r2SCAN+rVV10 gives As on Ga's site in free-standing monolayer GaSe (remark: such values missed their lab check) a (2+/1+) charge transition level above the VBM of -0.19 eV, a (2+/1+) charge transition level below the CBM of 2.78 eV, a (+2/+1) charge transition level relative to the vacuum level of -6.27 eV, a (1+/0) charge transition level above the VBM of 0.47 eV, a donor ionization energy (1+/0) of 2.12 eV and a (+1/0) charge transition level relative to the vacuum level of -5.62 eV. DD-RSH-CAM predicts that the platinum interstitial in zinc telluride (remark: a lower state may be missing; spin-orbit coupling matters here, and is left out; a charge may not be stable; less sure for a partly filled d or f shell; this method missed its lab check) has a (2+/1+) charge transition level above the VBM of 0.01 eV, a (2+/1+) charge transition level below the CBM of 2.80 eV, a (1+/0) charge transition level above the VBM of 0.34 eV, a donor ionization energy (1+/0) of 2.47 eV, a (0/2-) charge transition level above the VBM of 2.68 eV and a (0/2-) charge transition level below the CBM of 0.13 eV. r2SCAN with HSE06 band edges gives a copper-for-magnesium substitution in MgZnO2 (space group Pmc21) (atomically ordered alloy) (remark: less sure for a partly filled d or f shell; the host's gap may be too narrow; this method missed its lab check) a (1+/0) charge transition level above the VBM of 1.29 eV, a donor ionization energy (1+/0) of 2.57 eV, an acceptor ionization energy (0/1-) of 3.29 eV and a (0/1-) charge transition level below the CBM of 0.58 eV. HISS predicts that a magnesium-for-germanium substitution in alpha-quartz germanium(IV) oxide (net magnetization 4 μB (q = +2), 3 μB (q = +1), metastable geometry for q = +1) (remark: it has rearranged away from the named sites; the same atoms are lower as another defect; the spin is unsure; this method missed its lab check) has a (2+/1+) charge transition level above the VBM of 1.52 eV and a (2+/1+) charge transition level below the CBM of 5.40 eV. DD-RSH-CAM predicts that a tellurium-for-sulfur substitution in wurtzite cadmium monosulfide has a (2+/0) charge transition level above the VBM of 0.33 eV and a (2+/0) charge transition level below the CBM of 2.48 eV. HSE06 predicts that interstitial Fe in WO3 (space group P21/c) (remark: a lower state may be missing; a less sure level; less sure for a partly filled d or f shell; a charge may not be stable; the host's gap is unsure; this method missed its lab check) has a (4+/3+) charge transition level above the VBM of 0.53 eV, a (4+/3+) charge transition level below the CBM of 2.64 eV, a (3+/2+) charge transition level above the VBM of 2.31 eV, a (3+/2+) charge transition level below the CBM of 0.85 eV, a (2+/1+) charge transition level above the VBM of 2.97 eV and a (2+/1+) charge transition level below the CBM of 0.19 eV. r²SCAN gives a carbon-for-oxygen substitution adjacent to an yttrium-for-hafnium substitution in hafnium(IV) oxide (space group Pca21) (most favourable atomic arrangement for each defect charge) (remark: its two charges lie on unlike sites or axes; not checked against measurements) an acceptor ionization energy (0/1-) of 2.57 eV, a pressure coefficient of ε(0/-1) − EV of 8 meV/GPa and a d[EC − ε(0/-1)]/dP of 3 meV/GPa. DD-r2SCAN predicts that a cobalt-for-titanium substitution in anatase titanium(IV) oxide (space group I41/amd) (net magnetization 3 μB (q = 0), 4 μB (q = -1), metastable geometry for q = 0) (remark: the same atoms are lower as another defect; the host itself traps this carrier about as well) has an acceptor ionization energy (0/1-) of 1.04 eV and a (0/1-) charge transition level below the CBM of 2.93 eV. r²SCAN gives a lanthanum-for-hafnium substitution adjacent to a missing oxygen atom in zircon-type hafnium(IV) silicate (most favourable atomic arrangement for each defect charge) (remark: not checked against measurements) a (1-/2-) charge transition level above the VBM of 5.67 eV, a pressure coefficient of ε(-1/-2) − EV of 12 meV/GPa and a d[EC − ε(-1/-2)]/dP of 13 meV/GPa. r²SCAN predicts that an oxygen-for-nitrogen substitution adjacent to the hydrogen interstitial in β-trisilicon tetranitride (N site with 3 Si ligands, mean bond length 1.74 Å, net spin moment 0 μB when the charge is -2 and 1 μB when it is -3, metastable geometry at charge -2) (remark: it has rearranged away from the named sites; one charge is never the lowest (negative U); the pair isn't bound at some charges; this method missed its lab check) has a (2-/3-) charge transition level above the VBM of 4.81 eV and a (2-/3-) charge transition level below the CBM of 0.18 eV. r2SCAN+rVV10 with HSE06 band edges + a polaron self-interaction correction predicts that a beryllium-for-germanium substitution in cristobalite-like germanium(IV) selenide (space group I-42d) (remark: a charge may not be stable) has a (1-/2-) charge transition level above the VBM of 1.15 eV and a (1-/2-) charge transition level below the CBM of 1.23 eV. DD-r2SCAN predicts that Ga on Zn's site next to a vacancy of Zn in InGaZnO4 (space group P2/m) (with its cations ordered, net spin 1 μB at charge +2 and 0 μB at charge +1) (remark: one charge is never the lowest (negative U)) has a (2+/1+) charge transition level above the VBM of 1.61 eV and a (2+/1+) charge transition level below the CBM of 2.47 eV.